At the HSE06-D3(BJ)//r2SCAN+rVV10 level, the etch step (*O)3SiH + HF(g) + NH3(g) → (*O)3SiF + H2(g) + NH3(g) (HF replacing H, with NH3 as the proton's relay) on α-cristobalite SiO2(101) with 4.9 Si-H per nm² (in-plane cell area of 1.63 nm²) (remark: the saddle covers only a later part of the step) shows a computed gap of the thin slab with its surface states (at the transition state) of 6.09 eV.

According to HSE06-D3(BJ)//r2SCAN+rVV10, the etch step (*Si)(*SiH)SiH2 + H(g) → (*Si)SiH3 + *SiH• (H• breaking the Si-Si chain bond; once the site has reacted with 1 H2) on Si(110), with one H on each top Si atom (1.25 nm² cell) (remark: its k-points omit Γ, so the gap may be too wide) has a computed gap of the thin slab with its surface states (before the step) of 2.51 eV, a highest occupied level of the slab (before the step, relative to vacuum) of -5.56 eV and a lowest unoccupied level of the slab (before the step, relative to vacuum) of -3.05 eV.